Computed values

gaseous Y(OMe), name: methoxoyttrium by ωB97X-D3(BJ) → Y–O distance 1.944 angstrom
the fourth transition state in the aqueous cleavage of the Y-O bond of YCl2(H2O)-OY(OH)2(H2O) (a cluster model of Y2O3) by HF2⁻, 3 further explicit waters, etchant at 1 mol/L, a path on which the metal first binds the new group; at this point: Y-O breaks by B3LYP-D4/C-PCM → Y(central)–O(leaving) bond length 3.289 angstrom, absolute value of the imaginary frequency 96 cm-1
first transition state in the aqueous cleavage of the Y-O bond of YCl2(H2O)-OY(OH)2(H2O) (a cluster model of Y2O3) by H2O2 (keeping its O-O bond), 3 further explicit waters, etchant at 1 mol/L, a path on which the metal first binds the new group; at this point: Y-O forms by B3LYP-D4/C-PCM → Y(central)–O(leaving) bond length 2.328 angstrom, absolute value of the imaginary frequency 78 cm-1, length of the partially formed Y-O bond 3.284 angstrom, ∠(incoming group···central atom–leaving group) 76 °
first transition state in the aqueous cleavage of the Y-O bond of Y(OH)2(H2O)-OSi(OH)3 (a cluster model of a silicate of Y) by HF with H3O⁺, 3 further explicit waters, etchant at 1 mol/L, its parts already together, a path on which the metal first binds the new group; at this point: Y-F forms by B3LYP-D4/C-PCM → Y(central)–O(leaving) bond length 2.175 angstrom, absolute value of the imaginary frequency 110 cm-1, length of the partially formed Y-F bond 2.926 angstrom, ∠(incoming group···central atom–leaving group) 77 °
third transition state (TS3) in the mechanism by which H3PO4 breaks the Y–O bond of YCl2(H2O)-OY(OH)2(H2O) (a cluster representing Y2O3) in water, 3 further explicit waters, etchant at 1 mol/L, a path on which the metal first binds the new group; at this point: Y-O breaks by B3LYP-D4/C-PCM → Y(central)–O(leaving) bond length 3.133 angstrom, absolute value of the imaginary frequency 102 cm-1
third intermediate in the aqueous cleavage of the Y-O bond of YCl2(H2O)-OY(OH)2(H2O) (a cluster model of Y2O3) by H2O2 (keeping its O-O bond), 3 further explicit waters, etchant at 1 mol/L, a path on which the metal first binds the new group; at this point: with the bond whole and a new group other than water on the metal by B3LYP-D4/C-PCM → Y(central)–O(leaving) bond length 2.496 angstrom
the third transition state in the aqueous cleavage of the Y-O bond of Y(OH)2(H2O)-OSi(OH)3 (a cluster model of a silicate of Y) by H2O2 (keeping its O-O bond), 3 further explicit waters, etchant at 1 mol/L, a path on which the metal first binds the new group; at this point: 2 H transfers by B3LYP-D4/C-PCM → Y(central)–O(leaving) bond length 2.403 angstrom, absolute value of the imaginary frequency 1073 cm-1
gaseous Y(OMe)3, name: trimethoxoyttrium by ωB97X-D3(BJ) → centre-to-ligand Y–O distance 2.036 angstrom, O–Y–O angle 120 °